one N2 molecule on free-standing monolayer h-BN with a divacancy, chemisorbed
functional: r²SCAN+rVV10
remark: bonds of the sheet break open; one such state, which may not be the lowest
molecular N-N bond length: 1.477 angstrom
maximum atomic displacement in the sheet: 0.32 angstrom
total magnetic moment: 0.00 μB

otherwise H-covered Si(110), band of the Ge-Cl stretch of Cl bonded to Ge (one mode per cell) at the reacting site after the step SiH2Cl2(g) → SiH2Cl* + Cl* (at two bonded surface atoms (bare Ge and bare Ge)), 1.3 nm² cell
functional: rev-vdW-DF2
remark: not checked against measurements; the product may have lower forms; less sure, as it couples to atoms that were held
integrated IR absorption intensity per cell, polarised along the surface normal: 2.9 km/mol

interstitial N<sub>2</sub> in a-InGaZnO with In:Ga:Zn = 1:1:2
functional: HSE06 hybrid DFT
remark: a learned potential made the glass; not checked against measurements; a lower hop is often missed; one hop doesn't show how mobile it is
spread (1σ) over sites adjacent to voids in the lowest barrier for an elementary N<sub>2</sub> diffusion step at charge 0: 0.63 eV

slab of GaN with SiO<sub>2</sub>-covered polar faces, added Cl atom (bonded to 2 Ga at 2.34 to 2.46 Å with an angle of 76°; 1.0 Å into the amorphous SiO2 from the interface at the Ga face (0001) of GaN) at a Ga dangling bond (backed by three N) with added Cl (charge 0; 0.1 Å into the amorphous SiO2 from the interface at the Ga face (0001) of GaN) in a stack
functional: HSE06 hybrid DFT
remark: one small model of the interface
q_Cl (IAO, ground state): -0.10 e

monoclinic ZrO2 (P21/c), interstitial N, net spin 1 μB at charge 0 and 0 μB at charge -1, in a metastable form at charge 0
functional: DD-r²SCAN
remark: one charge is never the lowest (negative U); the host also self-traps holes; such values missed their lab check
E<sub>em</sub> for hole capture at q = -1 (vertical, if radiative): 1.34 eV
vertical photoionisation energy for hole release from charge state 0: 4.47 eV

isolated slab with 12 metal-atom layers built from bulk ferroelectric Pca21 HfO<sub>2</sub> in the (011) orientation, without surface passivation, polar axis along [001]
functional: r²SCAN+rVV10
remark: not checked against measurements; it may have no barrier to the lower form; only metastable; the k-mesh can miss a band edge
depth of the bulk conduction band minimum below the vacuum level of the positive polar face: -0.33 eV

gas-phase ligand exchange ScCp2Cl + Zn(C2H5)2 → Sc(C2H5)Cp2 + Zn(C2H5)Cl
functional: r²SCAN-D4//ωB97X-D3(BJ)
remark: not checked against measurements
enthalpy change from reactants to products at 298 K: 56.2 kJ/mol

Ru(0001) with hcp-site O at one-quarter-monolayer coverage in a (2×2) arrangement, band of the rock of CH3 bonded to Al (mixed with the rock of CH3 bonded to Al and Ru; the lower in wavenumber of 2 such; one mode per cell) at the reacting site after the step AlMe3 → AlMe2* + Me*, slab model with a cell area of 1.0 nm²
functional: r²SCAN+rVV10
remark: such values missed their lab check in r2SCAN+rVV10; the product may have lower forms
harmonic normal-mode frequency: 652 cm⁻¹

In-Ga-Zn oxide (amorphous, 1:4:1 metal atomic ratio), O atom (bonded to 2 In, 1 Ga and 1 Zn; 3.21 Å from the defect) at interstitial H (charge -1; as H on metal; nearest metals In at 1.9 Å, Ga at 1.9 Å, Zn at 2.6 Å, Ga at 2.8 Å and Zn at 3.1 Å)
functional: HSE06 on r²SCAN geometries
remark: such values missed their lab check; a learned potential made the glass; usually not the lowest form at this charge; includes a lasting rearrangement of the glass
C_Q (e²qQ/h) of ¹⁷O: -2.43 MHz

ordered Hf<sub>0.5</sub>Zr<sub>0.5</sub>O<sub>2</sub> (Pc), F<sub>O</sub>–C<sub>O</sub> center, polar orthorhombic phase, Hf and Zr in alternate (001) planes, charge 0, spin 1/2, on the O site with 1 Hf and 2 Zr at a mean 2.11 Å and the O site with 2 Hf and 2 Zr at a mean 2.19 Å, about C1 symmetry, nucleus: Hf with 6 O at 2.07 to 2.31 Å and 1 C at 2.26 Å, 2.26 Å from the atom with the most spin
functional: HSE06 hybrid DFT
remark: this charge is never the stable one; the isotropic part lacks core polarization
A<sub>iso</sub>(¹⁷⁷Hf): 82.3 MHz
¹⁷⁷Hf dipolar HFC A<sub>dip</sub> (A∥ = A<sub>iso</sub> + 2A_dip): 12.9 MHz

4H-SiC, Sc<sub>Si</sub>–O<sub>C</sub> center, C_h–Si_k site pair, total magnetization 0 μ_B (q = +1) and 1 μ_B (q = 0)
functional: HISS + one-dimensional multiphonon theory with HSE06 coupling
remark: the carrier changes its orbital on the way; from an extrapolated curve; near or past the s-wave limit, so it only shows fast capture; such values missed their lab check badly, and real capture can be far faster
σ<sub>n</sub> (direct multiphonon, 300 K, q = +1): 8.9e-14 cm²

V_Si near the Al<sub>2</sub>O<sub>3</sub>/Si(001) interface, 8.6 Å into the Si from interface 2, the lower (001) face of Si against Al2O3, at a site bonded to 4 Si
functional: HSE06 hybrid DFT
remark: one site in one model
net spin magnetic moment in charge state -3: 1 μB
d<sub>min</sub>(Si–Si) across the vacancy, q = -3: 3.17 angstrom
max. Hirshfeld spin per atom (Si, q = -3): 0.24 μB